Within mBEEF, a (110) film of MgSc2Ir (about 9 Å thick (on the ordered crystal's own axes), with Ru for the outermost Ir) (remark: doubtful) is found to have a density of states within about 0.2 eV of the Fermi energy of 0.833 states/eV per atom. Within r²SCAN, a Fe dopant on a Co site in Co1 Ga3 Ni2 [P4/mmm, tetragonal] (1/4 substitution) is found to have a density of states within about 0.4 eV of the Fermi energy of 0.467 states/eV per atom. Within HSE, a Zn dopant on a Ni site (next to 4 B, 4 Fe and 7 Ni) in B2 Fe1 Ni3 [C2, monoclinic] (5.56% Zn doping) is found to have a density of states within about 0.4 eV of the Fermi energy of 0.286 states/eV per atom, a spin polarization around the Fermi energy of -22.99 %, a total spin moment ms of the cell of 17.73 Bohr magnetons and a highest spin magnetic moment among all atomic sites of 2.903 Bohr magnetons. Hg1 Te6 Zn5 [R3, rhombohedral] was studied in HSE, where its theoretical largest eigenvalue gap in the neighborhood of the Fermi level equals 1.768 eV and its theoretical energy gap between occupied and unoccupied states equals 1.768 eV. A neutral vacant Se site (next to 1 Cd and 3 Zn) in ordered Cd₀.₄Zn₀.₆S₀.₂Se₀.₈ [C2, monoclinic] (40 atoms per supercell) was studied in DD-PBE0, where its theoretical largest eigenvalue gap in the neighborhood of the Fermi level equals 2.211 eV and its theoretical energy gap between occupied and unoccupied states equals 2.211 eV. Within SevenNet-l3i5 (machine-learned potential), the (110) surface of Cs2CrF6 [Fm-3m] (9.4 Å film) is found to have a surface energy σ of 0.15 J/m^2. Within r²SCAN, Al3 Ta1 Ti2 [Cmmm, orthorhombic] is found to have a density of states within about 0.2 eV of the Fermi energy of 0.596 states/eV per atom. A P dopant on a N site (next to 6 Sc) in N4 Sc3 Zr1 [Pm-3m, cubic] (1/16 substitution) was studied in rVV10, where its density of states within about 0.4 eV of the Fermi energy equals 0.163 states/eV per atom. Within GGA-PBEsol, Ba1 Cu2 Mg1(10-10) surface [P6₃/mmc, hexagonal] (t_film = 7.8 Å) is found to have an electron work function of 3.07 eV. A neutral vacant Cr site (site 3 of 3) in Cr5 S8 Tl1 [C2/m, monoclinic] (28 atoms per supercell) was studied in GGA-PBEsol (remark: not the ground state; doubtful: it relaxed to a cell whose proportions differ from the given one's by over 8%), where its theoretical energy gap between occupied and unoccupied states equals 0.000 eV. A Cl dopant on an O site (site 2 of 3) in Hf1 O6 Pb1 Sr2 [P2₁/c, monoclinic] (1/24 substitution) was studied in HSE, where its theoretical largest eigenvalue gap in the neighborhood of the Fermi level equals 2.419 eV and its theoretical energy gap between occupied and unoccupied states equals 0.000 eV. Mg2WMoO6 [R3] was studied in r²SCAN, where its unit-cell edge length a equals 5.179 angstrom and its unit-cell parameter c equals 14.08 angstrom.